DFT results

crystal, symmetry, case, theory, remark, result
TiZnAl, "P6_3/mmc, hexagonal", -, hybrid DFT (HSE06), -, E_f -0.32 eV atom⁻¹
Zr2FeIr2CoAl2, "P-4m2, tetragonal", +1% uniaxial strain parallel to [001], DFT (r2SCAN), -, calculated band gap 0.00 eV
Mo3WTe8, "Imm2, orthorhombic", "biaxial ε_∥ = +0.75%, (010) plane", rev-vdW-DF2, -, harmonic average of the effective mass of holes over crystal directions 1.413 m_e; E_strain 1.246 meV atom⁻¹; direction-averaged in-plane stress σ_ip (positive for tension) 1.104 GPa
CaYCo2Si, "Imm2, orthorhombic", with the lattice vectors of CaYCo2Ga, PBEsol+DMFT, -, largest long-lived d-shell local moment in the paramagnetic state 0.330 μ_B; maximum equal-time d-shell moment 1.398 μ_B; mass enhancement m*/m 1.539
Mn3In2Si, "Cmmm, orthorhombic", -, DFT (PBEsol), "doubtful: the cells may differ in a second way, such as a distortion that only some of them made, so their differences needn't come from the stated change", Hill shear modulus 42.10 GPa; Hill-averaged Young's modulus 111.4 GPa; largest single-site spin moment (m_max) 2.882 μ_B
FePd2Ni, "P2/m, monoclinic", -, EAM (force field), -, atomic volume 13.2 A^3/atom
Ag3AlF8, "C222, orthorhombic", -, DFT (r2SCAN), -, atomic volume 15.4 A^3/atom
Mn3FeCo2Ni6, Pmm2, -, DFT (PBEsol), -, total magnetic moment per atom 1.31 Bohr magnetons per atom